Computed values

Formula	Symmetry	Case	Method	Remark	Result
Cd4S3Te	Cm	-0.5% uniaxial strain along [100]	PBEsol	-	energy relative to the unstrained cell 0.093 meV/atom; uniaxial stress, positive in tension -0.220 GPa
Mo3Au2	I4/mmm	-	SevenNet-l3i5 (machine-learned potential)	-	lowest optical phonon at the zone centre (negative if imaginary) 91.60 cm⁻¹
AsGa3InSb3	Cm, monoclinic	-	r²SCAN	-	formation energy 0.04 eV per atom
lead tin sulfide (Pb6SnS7)	R-3m, rhombohedral	-	r²SCAN	doubtful	mean electron effective mass 0.17 electron masses